Computed values

We ran r²SCAN on a (101)-oriented surface of CaFe2Si2 (space group I4/mmm, no. 139) (top layer Fe, then Si) and found that its work function Φ is 4.28 eV.
We ran r²SCAN on a (111)-oriented surface of type-I clathrate Na4Si23 (top layer Si, then Na and 3 Si) and found that its work function Φ is 3.46 eV.
When the (001) surface of Ti6In2O (space group C2/m) (ending in O over TiIn) is calculated with r²SCAN, the work function Φ is 4.37 eV.
We ran r²SCAN on a (100)-oriented surface of Li2Sr3 (space group P42/mnm, no. 136) (top layer half a plane of Sr, then 2 Li) and found that its work function Φ is 2.65 eV.
We ran r²SCAN on a (100)-oriented surface of La2NiAgZn (space group P21/m, no. 11) (top layer Zn, then Ag) and found that its work function Φ is 3.31 eV.
We ran r²SCAN+rVV10 on a (011)-oriented surface of Ag2SnTe3 (space group Imm2, no. 44) (top layer half a plane of Ag, then Te) and found that its work function Φ is 4.85 eV.
When a (010)-oriented surface of NbRhPt4 (space group Cmmm, no. 65) (top layer 2 Pt, then NbRh) is calculated with r²SCAN, the work function Φ is 4.90 eV.
We ran r²SCAN on a (100)-oriented surface of Y2NiIr4Si3 (space group P-4m2, no. 115) (top layer YIr2Si2, then YNiIr2Si) and found that its work function Φ is 4.29 eV.
We ran r²SCAN on a (100)-oriented surface of Hf3Zr2Fe2 (space group C2/m, no. 12) (top layer Hf, then Hf and Zr) and found that its work function Φ is 3.42 eV.
We ran r²SCAN on the (101) surface of TmRuGe (space group Pnma) (ending in TmGe over Tm) and found that its work function Φ is 3.22 eV.
We ran r²SCAN on a (110)-oriented surface of Nb5Se4 (space group I4/m, no. 87) (top layer Se, then Nb) and found that its work function Φ is 3.73 eV.
We ran r²SCAN on a (001)-oriented surface of La3Ni3Zn (space group Cmcm, no. 63) (top layer La, then Ni) and found that its work function Φ is 2.44 eV.
We ran r²SCAN on a (011)-oriented surface of AuGa (space group Pnma, no. 62) (top layer Ga, then Au) and found that its work function Φ is 4.36 eV.
When a (001)-oriented surface of CaPtCuSi2 (space group I-4m2, no. 119) (top layer Si, then PtCu) is calculated with r²SCAN, the work function Φ is 4.62 eV.
We ran r²SCAN on the (121) surface of Hf2AlSi2 (space group Immm) (ending in Hf over Si) and found that its work function Φ is 3.87 eV.
When the (10-11) surface of Ti5C4O (space group R-3m) (ending in Ti over C, Ti, Ti, C and C) is calculated with r²SCAN, the work function Φ is 3.66 eV.